Computed values

At the HSE06 on r2SCAN geometries level, an O atom (bonded to 2 In and 2 Ga; 3.16 Å from the defect) at an O vacancy holding one H (charge -1; as H on metal; the missing O was bonded to 2 In and 1 Ga; nearest metals Zn at 1.7 Å, In at 2.0 Å, In at 2.5 Å, Zn at 3.0 Å and Ga at 3.5 Å) in amorphous InGaZnO4 (cooled at 270 K/ps) (remark: such values missed their lab check; a learned potential made the glass; it may ionize in a larger cell; metals trap two of the electrons, and in HSE06 such forms are almost never as stable as charge +1) shows a quadrupole coupling C_Q of ¹⁷O of 3.64 MHz. At the r²SCAN level, an O atom (bonded to 2 Ga and 1 Zn; 3.54 Å from the defect) at an O vacancy holding one H (charge +1; as H on metal; the missing O was bonded to 1 In and 2 Ga; nearest metals Ga at 1.8 Å, In at 2.1 Å, Ga at 2.8 Å, Ga at 3.2 Å and Ga at 3.2 Å) in amorphous InGaZnO_x (In/Ga/Zn molar ratio 1/3/2) (remark: such values missed their lab check; a learned potential made the glass) shows a quadrupole coupling C_Q of ¹⁷O of 4.17 MHz and a field-gradient asymmetry η of 0.27. According to r²SCAN, an O atom (bonded to 1 In, 1 Ga and 1 Zn; 3.71 Å from the defect) at interstitial H (charge -1; as a hydroxyl; nearest metals Ga at 2.4 Å, Ga at 2.5 Å, In at 2.6 Å, Zn at 3.0 Å and In at 3.1 Å) in amorphous InGaZnO_x (In/Ga/Zn molar ratio 5/1/3) (remark: such values missed their lab check; a learned potential made the glass; it may ionize in a larger cell; metals trap two of the electrons, and in HSE06 such forms are almost never as stable as charge +1; includes a lasting rearrangement of the glass) has a quadrupole coupling C_Q of ¹⁷O of 4.25 MHz and a field-gradient asymmetry η of 0.39. At the HSE06 on r2SCAN geometries level, an O atom (bonded to 1 In and 2 Ga at 1.83 to 2.24 Å) in amorphous InGaZnO_x (In/Ga/Zn molar ratio 2/3/1) (pristine structure from quench run 2) (remark: such values missed their lab check; a learned potential made the glass) shows a quadrupole coupling C_Q of ¹⁷O of 5.99 MHz.